With transition-state theory on rev-vdW-DF2//r²SCAN+rVV10 (no better than guessing on published processes), we obtain for the initial uptake of tricarbonyl(trimethylenemethane)ruthenium with no inhibitor on clean (111) surface of platinum in comparison with amorphous SiO$_{2}$ bearing 4.1 OH per square nanometer (precursor at 10 Pa) (remark: this method missed its lab check on sticking probabilities; first steps on ideal surfaces, not a film's selectivity; one patch of a glass that a learned potential made; the reference surface relaxed to a lower form; the slab has a lower form; this approach missed its lab check on selectivity; uptake on Pt(111) may be too high) a log10 of the uptake rate on Pt(111) over that on SiO2 (150 °C) of 8.7.